Simulation summary

Within optB88-vdW//r2SCAN+rVV10, the reaction Ru(EtCp)2 → C14H17Ru* + H* (by C-H scission; Ru(EtCp)2 = bis(ethylcyclopentadienyl)ruthenium) at a full inhibitor layer of 1-octanethiol (bound by OctSH → C8H17S* + ½ H2; 5.7 per nm²) on clean Ru(0001) surface (1.57 nm² supercell) (remark: not checked against measurements; from a constrained structure, not a true saddle; the inhibitors move aside, over an unknown barrier) is found to have a transition-state energy (relative to the separated reactants) of 8.42 eV, an activation barrier (from the adsorbed state) of 9.03 eV and a shift of the transition-state energy by the inhibitor (inhibited less uninhibited surface, each at its best site) of 10.09 eV.
The reaction [C2H6N]* + RuCpEt(CO)2 → [C2H6N]Ru(C5H5)Et(CO)* + CO (RuCpEt(CO)2 = dicarbonyl(cyclopentadienyl)(ethyl)ruthenium) at a full inhibitor layer of bis(dimethylamino)dimethylsilane (bound by SiMe2(NMe2)2 → SiC4H12N* + C2H6N*; 1.1 per nm²), less one molecule per cell, on bare TiN(100) (1.78 nm² cell) was studied in r2SCAN+rVV10 (remark: not checked against measurements; an unconfirmed saddle), where its transition-state energy (relative to the separated reactants) equals 1.33 eV and its activation barrier (from the adsorbed state) equals 2.42 eV.
The reaction O-H* + MoCl5 → O-MoCl4* + HCl at a full inhibitor layer of (dimethylamino)trimethylsilane (bound by SiMe3(NMe2) + H* → SiC3H9* + C2H7N; 3.1 per nm²), less one molecule per cell, on m-HfO2(-111) with surface hydroxyls present as bridging OH (2.3 nm⁻²) and terminal OH (2.3 nm⁻²) (1.31 nm² supercell) was studied in r2SCAN+rVV10 (remark: not checked against measurements; from a constrained structure, not a true saddle; the reference layer relaxed to a lower form), where its transition-state energy (relative to the separated reactants) equals -0.93 eV, its activation barrier (from the adsorbed state) equals 0.48 eV and its shift of the transition-state energy by the inhibitor (inhibited less uninhibited surface, each at its best site) equals 1.11 eV.
The reaction O-H* + HfCl4 → O-HfCl3* + HCl at a full inhibitor layer of (dimethylamino)trimethylsilane (bound by SiMe3(NMe2) + H* → SiC3H9* + C2H7N; 2.5 per nm²) on SiO2(101) (α-cristobalite, 4.9 single SiOH/nm²) (1.63 nm² supercell) was studied in HSE06-D3(BJ)//r2SCAN+rVV10 (remark: not checked against measurements; from a constrained structure, not a true saddle; the true top may be higher), where its transition-state energy (relative to the separated reactants) equals 0.27 eV and its shift of the transition-state energy by the inhibitor (inhibited less uninhibited surface, each at its best site) equals 1.18 eV.
The reaction O-[C3H9Si]* + InMe3 → O-InMe2* + [C3H9Si]Me (InMe3 = trimethylindium) at a full inhibitor layer of (dimethylamino)trimethylsilane (bound by SiMe3(NMe2) + H* → SiC3H9* + C2H7N; 2.7 per nm²), less one molecule per cell, on amorphous Al2O3 with 7.2 OH per nm² (1.11 nm² cell) was studied in HSE06-D3(BJ)//r2SCAN+rVV10 (remark: not checked against measurements; its electronic state is in doubt; one patch of a glass that a learned potential made; the slab has a lower form), where its transition-state energy (relative to the separated reactants) equals 2.35 eV and its activation barrier (from the adsorbed state) equals 3.70 eV.
The reaction Ru(PhEt)(Et-chd) → Ru(Et-chd)* + PhEt* (Ru(PhEt)(Et-chd) = (1-ethyl-1,4-cyclohexadiene)(ethylbenzene)ruthenium) at a full inhibitor layer of aniline (bound by aniline → C6H6N* + ½ H2; 5.4 per nm²) on clean Cu(111) surface (1.48 nm² supercell) was studied in r2SCAN+rVV10 (remark: not checked against measurements; a higher saddle may lie on the way; a surface atom is drawn up, over an unknown barrier; from a constrained structure, not a true saddle), where its transition-state energy (relative to the separated reactants) equals 2.21 eV, its activation barrier (from the adsorbed state) equals 2.90 eV and its shift of the transition-state energy by the inhibitor (inhibited less uninhibited surface, each at its best site) equals 2.66 eV.
Within r2SCAN+rVV10, the reaction O-H* + CoCp2 → O-Co(C5H5)* + CpH (CoCp2 = bis(cyclopentadienyl)cobalt) on model Ru native oxide: disordered RuO2 overlayer on Ru(0001), 3.8 OH per nm² (1.57 nm² supercell) (remark: this method missed its lab check on barriers; one patch of a glass that a learned potential made) is found to have a transition-state energy (relative to the separated reactants) of -0.06 eV.
Within rev-vdW-DF2//r2SCAN+rVV10, the reaction MoCl5 → MoCl4* + Cl* at a full inhibitor layer of pyridine (bound by pyridine → C5H4N* + ½ H2; 4.2 per nm²) on clean Pt(111) surface (1.67 nm² supercell) (remark: not checked against measurements) is found to have a transition-state energy (relative to the separated reactants) of -0.59 eV and a shift of the transition-state energy by the inhibitor (inhibited less uninhibited surface, each at its best site) of 1.77 eV.
The reaction Hf(NMe2)4 → C8H23HfN4* + H* (by C-H scission, on the surface's metal atoms; Hf(NMe2)4 = tetrakis(dimethylamido)hafnium) at a full inhibitor layer of aniline (bound by aniline → C6H6N* + ½ H2; 3.9 per nm²) on bare cubic TaN(100), distorted (1.54 nm² cell) was studied in optB88-vdW//r2SCAN+rVV10 (remark: not checked against measurements; from a constrained structure, not a true saddle; its electronic state is in doubt; the ideal slab's distortion is peculiar to this cell), where its transition-state energy (relative to the separated reactants) equals 1.69 eV, its activation barrier (from the adsorbed state) equals 2.66 eV and its shift of the transition-state energy by the inhibitor (inhibited less uninhibited surface, each at its best site) equals 4.65 eV.
Within rev-vdW-DF2//r2SCAN+rVV10, the reaction O-H* + MoO2(acac)2 → O-MoO(OH)(acac)2* (MoO2(acac)2 = bis(acetylacetonato)dioxomolybdenum) on Cu2O(100) with 5.6 bridging OH/nm² (model of native copper oxide) (1.43 nm² supercell) (remark: r2SCAN+rVV10 missed its lab check on barriers; a higher saddle may lie on the way; an unconfirmed saddle) is found to have a transition-state energy (relative to the separated reactants) of 0.05 eV.
Within rev-vdW-DF2//r2SCAN+rVV10, the reaction [C2H6N]* + MoO2Br2 → Br* + [C2H6N]MoO2Br* at a full inhibitor layer of bis(dimethylamino)dimethylsilane (bound by SiMe2(NMe2)2 → SiC4H12N* + C2H6N*; 1.3 per nm²) on clean W(110) surface (1.48 nm² supercell) (remark: not checked against measurements) is found to have a transition-state energy (relative to the separated reactants) of -3.14 eV, a reaction energy (from the separated reactants to the adsorbed products) of -3.85 eV and a reaction energy (from the separated reactants to the separated products) of -0.60 eV.
Within r2SCAN+rVV10, the reaction Ru(EtCp)2 → Ru(EtCp)* + EtCp* (Ru(EtCp)2 = bis(ethylcyclopentadienyl)ruthenium) at a full inhibitor layer of (dimethylamino)trimethylsilane (bound by SiMe3(NMe2) → SiC5H14N* + ½ H2; 1.9 per nm²), less one molecule per cell, on clean Ir(111) surface (1.59 nm² supercell) (remark: not checked against measurements; from a constrained structure, not a true saddle) is found to have a transition-state energy (relative to the separated reactants) of -1.19 eV, an activation barrier (from the adsorbed state) of 0.14 eV and a shift of the transition-state energy by the inhibitor (inhibited less uninhibited surface, each at its best site) of 1.21 eV.
Within rev-vdW-DF2//r2SCAN+rVV10, the reaction MoF6 → MoF4* + F* + F* at a full inhibitor layer of butylphosphonic acid (bound by BuPO3H2 → PC4H10O3* + ½ H2; 5.9 per nm²) on clean Mo(110) surface (1.54 nm² supercell) (remark: not checked against measurements; a higher saddle may lie on the way; an inhibitor lifts off the surface, over an unknown barrier; from a constrained structure, not a true saddle; includes a rearrangement of the surface; the inhibitors move aside, over an unknown barrier; the top may be a constrained point on the way into the layer) is found to have a transition-state energy (relative to the separated reactants) of 2.15 eV.
The reaction HfCl4 → HfCl3* + Cl* at a full inhibitor layer of butanethiol (bound by BuSH → C4H9S* + ½ H2; 7.0 per nm²), less one molecule per cell, on clean Rh(111) surface (0.99 nm² supercell) was studied in r2SCAN+rVV10 (remark: not checked against measurements; r2SCAN+rVV10's magnetism here may be an artefact; the inhibitors move aside, over an unknown barrier; the reference layer relaxed to a lower form; the top may be a constrained point on the way into the layer), where its transition-state energy (relative to the separated reactants) equals 2.65 eV and its shift of the transition-state energy by the inhibitor (inhibited less uninhibited surface, each at its best site) equals 5.12 eV.
The reaction RuCp2 → C10H9Ru* + H* (by C-H scission; RuCp2 = bis(cyclopentadienyl)ruthenium) on bare Co(0001) (0.84 nm² cell) was studied in rev-vdW-DF2//r2SCAN+rVV10 (remark: r2SCAN+rVV10 missed its lab check on barriers; a higher saddle may lie on the way), where its transition-state energy (relative to the separated reactants) equals -0.59 eV.
Within HSE06-D3(BJ)//r2SCAN+rVV10, the reaction O-[C3H9Si]* + HfCl4 → O-HfCl3* + [C3H9Si]Cl at a full inhibitor layer of (dimethylamino)trimethylsilane (bound by SiMe3(NMe2) + H* → SiC3H9* + C2H7N; 2.8 per nm²) on wurtzite CoO(0001) with 5.7 bridging OH per nm² (a model of native cobalt oxide) (1.40 nm² supercell) (remark: not checked against measurements) is found to have a transition-state energy (relative to the separated reactants) of 0.50 eV and an activation barrier (from the adsorbed state) of 0.94 eV.
The reaction N-H* + Ru(tmm)(CO)3 → N-Ru(CO)3(tmm·H)* (Ru(tmm)(CO)3 = tricarbonyl(trimethylenemethane)ruthenium) at a full inhibitor layer of pinacolborane (bound by HBpin + H* → BC6H12O2* + H2; 1.7 per nm²), less one molecule per cell, on amorphous Si3N4 surface with 4.3 NH2 nm⁻² and 4.3 NH nm⁻² (1.16 nm² supercell) was studied in optB88-vdW//r2SCAN+rVV10 (remark: not checked against measurements; its edge-sharing tetrahedra may be unusually reactive; one patch of a glass that a learned potential made; the slab has a lower form), where its transition-state energy (relative to the separated reactants) equals 0.09 eV, its activation barrier (from the adsorbed state) equals 1.06 eV, its shift of the transition-state energy by the inhibitor (inhibited less uninhibited surface, each at its best site) equals -0.05 eV and its reaction energy (from the separated reactants to the adsorbed products) equals -0.39 eV.
The reaction [C4H9O3P]H* + Ru(EtCp)2 → [C4H9O3P]Ru(EtCp)* + EtCpH (Ru(EtCp)2 = bis(ethylcyclopentadienyl)ruthenium) at a full inhibitor layer of butylphosphonic acid (bound by BuPO3H2 + OH* → PC4H10O3* + H2O; 3.4 per nm²) on amorphous MoO3 with an OH density of 4.1 nm⁻², as a model of native Mo oxide (1.46 nm² supercell) was studied in r2SCAN+rVV10 (remark: not checked against measurements; its electronic state is in doubt; may be too low, as electrons probably enter the slab's coarsely sampled conduction band; one patch of a glass that a learned potential made), where its transition-state energy (relative to the separated reactants) equals 1.81 eV, its activation barrier (from the adsorbed state) equals 2.57 eV and its reaction energy (from the separated reactants to the separated products) equals 2.28 eV.